Computed values

Crystal  Space group  System  Theory  Remark  Surface formation energy [J m-2]
Tl2Ag2HgZn3As4Se12  P1  (101) surface  DFT (r2SCAN)  -  0.23
Y2AgBiAl2Ti2O12  P1, #1  (2-11) surface  DFT (r2SCAN)  -  1.30
BaZnCl2F2  Cmc21  (110) surface  DFT (r2SCAN)  perhaps lowered by a distortion  0.27
PtHg  P4/mmm  (111) surface  DFT (r2SCAN)  -  0.90
Sc2CoGa2Al10  P4/mmm, #123  (113) surface, ISPIN = 1  DFT-PBEsol  -  1.39
RhPdBe2  Fm-3m  (210) surface  DFT-PBEsol  -  2.67
ordered Sn3As3.5P0.5  C2, #5  (001) surface  r2SCAN+rVV10  -  0.64
HfTi2O  Cmmm, #65  (130) surface  DFT (r2SCAN)  -  2.30
AcHO  F-43m, #216  (331) surface  DFT (r2SCAN)  -  0.75
PtSn3Se4S4  P-3m1, #164  (0001) surface  r2SCAN+rVV10  -  0.15
TlBa2PbTi2Nb2O12  P-4m2, #115  (110) surface  DFT (r2SCAN)  -  0.93
Mg3H4O  P3m1, #156  (11-20) surface  r2SCAN+rVV10  -  1.00